Q: What does PBE give for trigonal V2LuK3O8 [P-3m1, No. 164]?
A: The calculated minimum vertical gap between the valence and conduction bands is 3.45 eV.

Task: estimate the r2SCAN result for monoclinic Rb3(OH)3·2H2O [Pm, No. 6].
Answer: V/N 12.7 Å3/atom

Q: What does r2SCAN+U give for monoclinic VBrCl2 [C2/m, No. 12] (remark: the magnetic order is undecided)?
A: The total magnetic moment per atom is 0.50 μB/atom.

Q: What does r2SCAN give for RhGe5P3 [P1]?
A: The V/N is 18.6 Å3/atom.

Q: What does r2SCAN+U+rVV10 fit to orders, Monte Carlo give for orthorhombic MoCrBr2Cl4 [Fdd2, No. 43] (transition: Curie)?
A: The Curie temperature from energy mapping is 40 K.

Task: estimate the HSE06 result for CsVMo2O8 [P-3m1].
Answer: HSE06 band gap 2.46 eV

Task: estimate the r2SCANh result for tetragonal BeZnSe2 [I-42d, No. 122].
Answer: V/N 19.8 Å3/atom

Task: estimate the HSE06 result for rhombohedral WMg3O6 [R-3, No. 148].
Answer: calculated minimum vertical gap between the valence and conduction bands 4.91 eV

Task: estimate the r2SCAN result for tetragonal Si2O3F2 [I-42d, No. 122].
Answer: ΔHf -3.13 eV/atom

Task: estimate the r2SCAN result for CsBi2F7 [P-3m1].
Answer: V/N 16.2 Å3/atom

Task: estimate the PBE force theorem, Monte Carlo result for tetragonal FeCsO2 [I-42d, No. 122] (transition: Néel).
Answer: antiferromagnetic ordering temperature T_N (force theorem) 1679 K

Task: estimate the r2SCAN+U result for tetragonal CrBaO2 [P4/mmm, No. 123].
Answer: largest site-resolved magnetic moment 2.88 μ_B, saturation magnetization 0.00 T and E(lowest non-FM order) − E(FM) -176 meV per magnetic atom